Calculated properties

DFT-PBEsol gives PbCd3Se2Te2 (#8) a hole effective mass (harmonic mean over directions) of 0.526 m0, a G_VRH of 9.69 GPa, an aggregate Young's modulus Y (VRH) of 26.44 GPa, a Poisson's ratio νH in the Hill approximation of 0.364, a polycrystalline longitudinal elastic wave velocity vl of 2.696 km s⁻¹ and a transverse elastic wave velocity in the polycrystal of 1.247 km s⁻¹.

DFT-HSE06 predicts that Zr3IrRh2Zn3 intermetallic (#189) has a density of states within about 0.2 eV of the Fermi energy of 0.607 states/eV per atom.